Q: What does GGA-PBEsol give for Sb substituting for Si (Sb_Si) in Ta₄SiSe₈ (space group No. 216) (1 of 4 replaced)?
A: The substitution energy E_sub is 0.2 eV.

Q: What does r2SCAN+rVV10 give for Sn substituting for Ti (Sn_Ti) (3-fold site) in alpha-Ti₃AlC₂ (1 of 24 replaced) (remark: doubtful: it includes the strain energy of another functional's geometry)?
A: The substitution energy E_sub is 3.9 eV.

Q: What does HSE give for In substituting for Zn (In_Zn) in SrPtZn (space group No. 187) (1 of 8 replaced)?
A: The substitution energy E_sub is 0.1 eV.

Q: What does r²SCAN give for Pd substituting for Fe (Pd_Fe) (8-fold site) in Fe₃Al₂Si₃ (space group No. 2) (1 of 12 replaced)?
A: The substitution energy E_sub is 0.5 eV.

Q: What does OFR2 give for Sc substituting for Hf (Sc_Hf) in HfNiCuIn (space group No. 216) (1 of 8 replaced) (remark: doubtful: it includes the strain energy of another functional's geometry)?
A: The substitution energy E_sub is -0.3 eV.

Task: estimate the GGA-PBEsol result for Zn substituting for Cu in Cu2O3 (space group Fdd2) (1 in 12).
Answer: substitution energy E_sub -0.8 eV

Q: What does PET-OMat-S (machine-learned potential) give for Si substituting for Ge (Si_Ge) (8-fold site) in HfGe₂ (space group No. 15) (1 of 20 replaced)?
A: The substitution energy E_sub is 0.0 eV.

Q: What does rVV10 give for Sb substituting for W (Sb_W) (site 2 of 2) in Nb₂W₂S₇Te (space group No. 156) (1 of 6 replaced)?
A: The substitution energy E_sub is 3.7 eV.

Task: estimate the PET-OMat-S (machine-learned potential) result for Li substituting for Cu (Li_Cu) in Cu₂Al₃ (space group No. 164) (1 of 12 replaced).
Answer: substitution energy E_sub 0.5 eV

Task: estimate the r2SCAN+SOC result for Nb substituting for Ta (Nb_Ta) in TiTa₂B₄ (space group No. 71) (1 of 10 replaced) (remark: doubtful: it includes the strain energy of another functional's geometry).
Answer: substitution energy E_sub 0.1 eV

Task: estimate the PET-MAD-S 1.6+D3(BJ) (machine-learned potential) result for Mg substituting for In (next to 4 P) in In5Ga3P6Sb2 (space group Fmm2) (1 in 10).
Answer: substitution energy E_sub -0.5 eV

Task: estimate the r2SCAN+D3(BJ) result for C substituting for B (C_B) (next to 2 As and 2 Sb) in B₅P₂As₂Sb (space group No. 44) (1 of 25 replaced) (remark: doubtful).
Answer: substitution energy E_sub 2.4 eV

Task: estimate the GGA-PBEsol result for In substituting for Zn in Ca2Mg3Zn (space group R-3m) (1 in 4).
Answer: substitution energy E_sub -0.7 eV

Task: estimate the rev-vdW-DF2 result for Ta substituting for Ti (Ta_Ti) in Ti₂NbMn₃ (space group No. 123) (1 of 8 replaced) (remark: doubtful: it includes the strain energy of another functional's geometry).
Answer: substitution energy E_sub -0.2 eV

Q: What does optB86b-vdW give for Si substituting for As in ScAsTe (space group P4/nmm) (1 in 8) (remark: doubtful: it includes the strain energy of another functional's geometry)?
A: The substitution energy E_sub is 0.6 eV.

Task: estimate the SG4 result for Sn substituting for Al (Sn_Al) (site 2 of 4) in Mo₃Al₈ (space group No. 12) (1 of 24 replaced).
Answer: substitution energy E_sub 1.0 eV

Q: What does DFT-LDA give for Bi substituting for Te (Bi_Te) (site 2 of 3) in HgZn₅Se₃Te₃ (space group No. 8) (1 of 9 replaced) (remark: doubtful: it includes the strain energy of another functional's geometry)?
A: The substitution energy E_sub is 1.8 eV.

Task: estimate the r²SCAN result for Si substituting for P in NaHgPO4 (space group Cmcm) (1 in 4).
Answer: substitution energy E_sub 1.6 eV

Task: estimate the GGA-PBEsol result for Ag substituting for Pt (Ag_Pt) in LaPtPdIn (space group No. 187) (1 of 8 replaced).
Answer: substitution energy E_sub 1.1 eV

Q: What does r2SCAN+rVV10 give for Ru substituting for Fe (Ru_Fe) (next to 4 B, 5 Co, 3 Fe and 3 Ni) in Fe₃Co₄NiB₄ (space group No. 8) (1 of 9 replaced)?
A: The substitution energy E_sub is 0.6 eV.

Q: What does GGA-PBEsol give for Na substituting for Mg (Na_Mg) (site 1 of 3) in Mg₃ZnO₄ (space group No. 8) (1 of 12 replaced)?
A: The substitution energy E_sub is 4.6 eV.

Q: What does optB88-vdW give for Au substituting for Si in BaSi2 (space group P4332) (1 in 16) (remark: doubtful: it includes the strain energy of another functional's geometry)?
A: The substitution energy E_sub is -1.0 eV.

Q: What does GGA-PBEsol give for In substituting for Au (In_Au) (8-fold site) in Zr₄NbAu₃ (space group No. 123) (1 of 12 replaced)?
A: The substitution energy E_sub is 0.5 eV.

Task: estimate the HSE result for Ga substituting for In (Ga_In) (site 1 of 2) in Sr₉In₃O₂ (space group No. 147) (1 of 9 replaced).
Answer: substitution energy E_sub 0.5 eV

Q: What does DFT-LDA give for Si substituting for Rh (Si_Rh) in B2 RhIn (1 of 16 replaced) (remark: doubtful: it includes the strain energy of another functional's geometry)?
A: The substitution energy E_sub is 2.5 eV.

Q: What does rev-vdW-DF2 give for Pb substituting for Hg in Cd2HgTe3 (space group Cc) (1 in 6) (remark: doubtful: it includes the strain energy of another functional's geometry)?
A: The substitution energy E_sub is 0.0 eV.

Q: What does r2SCAN+SOC give for Cs substituting for Ba (Cs_Ba) in BaSn₂Ge₂ (space group No. 139) (1 of 5 replaced)?
A: The substitution energy E_sub is 1.2 eV.

Task: estimate the PET-MAD-S 1.6 (machine-learned potential) result for Ga substituting for Sn (Ga_Sn) (site 1 of 2) in HfSn₂Pt₂S₁₀ (space group No. 156) (1 of 6 replaced) (remark: doubtful: it includes the strain energy of another functional's geometry).
Answer: substitution energy E_sub 0.6 eV

Task: estimate the r2SCAN+SOC result for Hf substituting for Zr (Hf_Zr) in Zr₃Zn₃N (space group No. 227) (1 of 12 replaced) (remark: doubtful: it includes the strain energy of another functional's geometry).
Answer: substitution energy E_sub 0.1 eV

Q: What does HSE give for Cd substituting for Ag (Cd_Ag) in Y₃Ag₃SnSe₈ (space group No. 166) (1 of 6 replaced) (remark: doubtful: it includes the strain energy of another functional's geometry)?
A: The substitution energy E_sub is -0.7 eV.

Q: What does r2SCAN+SOC give for Zr substituting for Nb (next to 3 C and 3 N) in TaNb2CN2 (space group P-6m2) (1 in 16) (remark: doubtful: it includes the strain energy of another functional's geometry)?
A: The substitution energy E_sub is -0.6 eV.

Q: What does PET-MAD-S 1.6+D3(BJ) (machine-learned potential) give for Sb substituting for Mg (Sb_Mg) (site 1 of 3) in K₂Mg₃SiP₄ (space group No. 5) (1 of 9 replaced)?
A: The substitution energy E_sub is 3.2 eV.